DFT-PBEsol predicts that Sn2TiO4 (space group P42/mbc) has a volume of 15 Å³ per atom.
PET-MAD-S 1.6 (machine-learned potential) gives Nb7Mo (space group P4/mmm) (-0.75% biaxial strain in the (110) plane) a volume of 18 Å³ per atom.